Within r2SCAN, orthorhombic LaYB2O6(110) surface in #26 is found to have an ionization energy of 7.37 eV.
LaTi3TaN5 in Pmmn was studied in PBEsol, where its average volume per atom equals 11.1 Å3/atom.
triclinic RuZr6O(1-11) surface in #2 was studied in r2SCAN, where its γ_surf equals 1.76 J m⁻².
Within r2SCAN, monoclinic AlMg2CaSrLiN4(201) surface in #10 is found to have a γ_surf of 1.12 J m⁻².
The (0001) surface of Ca10V6O25 in P-6 was studied in r2SCAN, where its γ_surf equals 0.75 J m⁻².
Within r2SCAN+rVV10, BaBi2Te2O12 in P-3 is found to have a compression modulus of 51 GPa.
Hg3CrO5 in P3 was studied in r2SCAN, where its E_f equals -0.98 eV per atom.
orthorhombic Ta2Ti2CrAlO12 in #65 was studied in HSE06, where its average volume per atom equals 10.5 Å3/atom.
Within HSE06, orthorhombic In3SbAs2 in #36 is found to have a theoretical Eg of 0.42 eV.
Within HSE06, Dy15H4O15F11 in Cm (remark: 4f levels left out) is found to have a theoretical electronic band gap Eg with SOC included of 5.57 eV.
Within the study of doping limits (r2SCAN+rVV10, against HSE06's band edges), orthorhombic Ga4SbAs2P in #31 is found to have a p-type Fermi-level pinning energy above the valence-band maximum of -0.92 eV and an n-type doping limit below the conduction band minimum of -0.10 eV.
Cd(NH3)F2·H2O in Cm was studied in r2SCAN+D4, where its shear modulus equals 20 GPa and its Young's modulus E equals 52 GPa.
DAG (Al5Dy3O12) was studied in r2SCAN (remark: 4f moments left out), where its net spin moment equals 0.00 μ_B/atom.
Within r2SCAN, Na6WO4(O2)2 in P21/m is found to have a compression modulus of 35 GPa.
monoclinic MoSr3O6 in #14 was studied in r2SCAN, where its compression modulus equals 103 GPa.
triclinic FeGeSi30(111) surface in #1 (spin-unpolarized) was studied in r2SCAN (remark: may be polar), where its γ_surf equals 1.51 J m⁻².
Within HSE06, monoclinic AlHg2KO4 in #13 is found to have a theoretical Eg of 3.50 eV.
Within r2SCAN, against HSE06's band edges, interstitial H (H(i)) in monoclinic ZnMgSe4 in #14 is found to have a donor energy level below the bottom of the conduction band of 1.28 eV, a defect acceptor level above the valence band edge of 0.64 eV, a trap depth of the deepest defect level, relative to the nearest band edge of 0.64 eV and an E_f(H_i⁺, EF = E_VBM) of 1.07 eV.
A neutral missing N atom (V(N)) in rhombohedral TiZr3N4 in #166 (N-rich limit) was studied in r2SCAN, where its E_form equals 3.24 eV.
Within HSEsol, trigonal Ag2CaTe2 in #164 is found to have an average volume per atom of 26.6 Å3/atom.
CsAlTe2 in C2/c was studied in r2SCAN, where its theoretical Eg equals 2.43 eV.
orthorhombic ZnNH2F in #25 was studied in r2SCAN+rVV10, where its average volume per atom equals 9.1 Å3/atom.
trigonal Dy5CoB6O18 in #147 was studied in r2SCAN (remark: 4f moments left out), where its net spin moment equals 0.00 μ_B/atom.
hexagonal Ti2HfSbN2 in #194 was studied in PBEsol, where its shear modulus equals 68 GPa and its Young's modulus E equals 182 GPa.
Within G0W0 with spin-orbit coupling, rhombohedral Pt3Hg2S8 in #166 is found to have a theoretical Eg of 1.23 eV.
Pt2Ga2Al in P-3m1 (compare: mixture) was studied in BEEF-vdW against the same mixture, where its BEEF-vdW energy relative to the mixture of competing phases equals 47 meV atom⁻¹.
orthorhombic AlZnBO4 in #62 was studied in HSE06, where its theoretical smallest direct gap equals 6.33 eV, its crystal density equals 4.51 g/cm³ and its formation energy with respect to competing phases equals 45 meV atom⁻¹.
Within r2SCAN, tetragonal InBH4 in #137 is found to have an average volume per atom of 12.8 Å3/atom.
Within HSE06 with spin-orbit coupling, orthorhombic AlHgCuTe3 in #20 is found to have a theoretical Eg of 1.06 eV.
orthorhombic Al2PtOsLa2 in #26 was studied in r2SCAN, where its compression modulus equals 97 GPa.
trigonal InSbSe in #156 was studied in optB86b-vdW, where its net spin moment equals 0.00 μ_B/atom.
tetragonal ZrHf2C2N in #129 was studied in r2SCAN, where its crystal density equals 10.88 g/cm³, its formation energy with respect to competing phases equals 18 meV atom⁻¹, its E_coh equals 7.83 eV per atom and its total density of states (TDOS) at EF equals 0.21 per eV per atom.